rev-vdW-DF2 predicts that the band of the rock of CH3 bonded to Si (mixed with the antisymmetric Si-C stretch of CH3 bonded to Si; the 2nd highest in wavenumber of 3 such; 2 modes per cell) at the reacting site before the step O-SiMe3* + MoO2Cl2 → O-MoO2Cl* + SiMe3Cl (earlier: SiMe3(NMe2) binds at O-H and loses NMe2 as HNMe2) on α-cristobalite SiO₂(101) slab bearing 4.9 single silanols (≡Si-OH) per square nanometer of surface (cell covering 1.6 square nanometres) (remark: not checked against measurements) has an IIR per cell (E ⊥ surface) of 0.3 km/mol. GGA-PBEsol predicts that the band of the torsion of OH bonded to Ga (one mode per cell) at the reacting site before the step O-H* + WF6 → O-WF5* + HF on a-InGaZnO₄ with 6.9 surface OH sites per nm² (cell covering 1.2 square nanometres) (remark: not checked against measurements; one small patch, and a learned potential made the glass) has an IIR per cell (E ⊥ surface) of 0.2 km/mol. GGA-PBEsol gives the band of the rock of CH3 bonded to N (the 3rd highest in wavenumber of 3 such; 2 modes per cell) at the reacting site after the step N-Hf(NH2)(NMe2)2* + NH3 → N-Hf(NH2)2(NMe2)* + HNMe2 (earlier: Hf(NMe2)4 binds at N-H and loses NMe2 as HNMe2, then NH3 replaces the grafted group's NMe2 with NH2, releasing HNMe2) on β-Si₃N₄(0001) with 6.0 NH₂/nm² and 6.0 NH/nm² (cell covering 1.5 square nanometres) (remark: not checked against measurements; another conformer than in r2SCAN+rVV10; the product may have lower forms; rough, from few k-points) an in-plane IR intensity per cell (x + y) of 2.2 km/mol. r2SCAN+rVV10 predicts that the band of the O-H stretch of hydrogen-bonded OH bonded to Ga (one mode per cell) at the reacting site after the step O-H* + MoO2Cl2 → O-MoO2Cl* + HCl on GaAs(110) fully covered with Ga–OH and As–H groups (one adsorbate per top-layer Ga or As) (cell covering 1.4 square nanometres) (remark: not checked against measurements; the product may have lower forms) has an IIR per cell (E ⊥ surface) of 59 km/mol. GGA-PBEsol gives the band of the O-H stretch of OH bonded to Hf (one mode per cell) at the reacting site before the step O-H* + SiCl4 → O-SiCl3* + HCl on hydroxylated monoclinic HfO₂(-111) slab carrying 2.3 bridging and 2.3 terminal OH groups per square nanometer (cell covering 1.3 square nanometres) (remark: not checked against measurements; rough, from few k-points) an in-plane IR intensity per cell (x + y) of 9.9 km/mol. GGA-PBEsol predicts that the band of the symmetric C-H stretch of CH2 bonded to two C (one mode per cell) at the reacting site after the step O-H* + Si(nPr)Cl3 → O-Si(nPr)Cl2* + HCl on hydroxyl-covered (0001) face of alpha-Al₂O₃ with 15.3 bridged OH groups/nm² (cell covering 1.4 square nanometres) (remark: not checked against measurements; the product may have lower forms; rough, from few k-points) has an in-plane IR intensity per cell (x + y) of 10 km/mol. HSE06-D3(BJ) predicts that the band of the O-H stretch of hydrogen-bonded OH bonded to Al and Hf (one mode per cell) at the reacting site after the step O-H* + HfCl4 → O-HfCl3* + HCl on AlN(10-10) fully covered with Al–OH and N–H groups (one adsorbate per top-layer Al or N) (cell covering 0.9 square nanometres) (remark: not checked against measurements; this method's intensities are noisy here, and weak ones by twofold or more; the product may have lower forms) has an IIR per cell (E ⊥ surface) of 0.0 km/mol. rev-vdW-DF2 gives the band of the C-C stretch of CH bonded to two C and Rh (mixed with the bend of CH bonded to two C and Rh; the higher in wavenumber of 2 such; 2 modes per cell) at the reacting site before the step C5H5* + H* → CpH (earlier: CpH dissociates at a bond to H) on bare Rh(111) surface (cell covering 1.0 square nanometres) (remark: not checked against measurements) an IIR per cell (E ⊥ surface) of 0.0 km/mol. r2SCAN+rVV10 predicts that the band of the rock of CH3 bonded to Ru and Si (mixed with the rock of CH3 bonded to Si; the highest in wavenumber of 3 such; one mode per cell) at the reacting site after the step SiHMe3 → SiMe3* + H* on bare Ru(0001) (1.0 nm² cell) (remark: not checked against measurements; the product may have lower forms) has an IIR per cell (E ⊥ surface) of 37 km/mol. rev-vdW-DF2 predicts that the band of the Ti-O stretch of O bonded to Mo and Ti (the lower in wavenumber of 2 such; one mode per cell) at the reacting site after the step MoO2Cl2 → MoO2Cl* + Cl* on bare TiN(100) surface (cell covering 1.2 square nanometres) (remark: not checked against measurements; the product may have lower forms) has an IIR per cell (E ⊥ surface) of 2.2 km/mol. r2SCAN+rVV10 predicts that the band of the C-H stretch of CH3 bonded to three Mo (the highest in wavenumber of 3 such; one mode per cell) at the reacting site after the step InMe3 → InMe2* + Me* on bare Mo(110) surface (cell covering 1.1 square nanometres) (remark: not checked against measurements; the product may have lower forms) has an IIR per cell (E ⊥ surface) of 0.3 km/mol. rev-vdW-DF2 predicts that the band of the twist of CH2 bonded to C and N (3 modes per cell) at the reacting site after the step Si-H* + Hf(NEtMe)4 → Si-Hf(NEtMe)3* + HNEtMe on H/Si(111) at 1 ML coverage (one H atop each surface Si) (cell covering 1.2 square nanometres) (remark: not checked against measurements; the product may have lower forms) has an IIR per cell (E ⊥ surface) of 1.4 km/mol. rev-vdW-DF2 gives the band of the symmetric Hf-O stretch of O bonded to Hf and three La (mixed with the La-O stretch of O bonded to Hf and three La; one mode per cell) at the reacting site after the step O-H* + O-HfCl3* → (O)2HfCl2* + HCl (earlier: HfCl4 binds at O-H and loses Cl as HCl) on hydroxylated hexagonal La2O3(0001), with 10.0 OH per nm² (1.2 nm² cell) (remark: not checked against measurements; one of several forms of this termination; the product may have lower forms) an IIR per cell (E ⊥ surface) of 75 km/mol. GGA-PBEsol predicts that the band of the bend of CH bonded to two C and Co (mixed with the C-C stretch of CH bonded to two C and Co; the highest in wavenumber of 6 such; 2 modes per cell) at the reacting site after the step CoCp(CO)2 → Co(C5H5)(CO)* + CO* on bare Ir(111) surface (cell covering 1.0 square nanometres) (remark: not checked against measurements; the product may have lower forms) has an IIR per cell (E ⊥ surface) of 0.5 km/mol.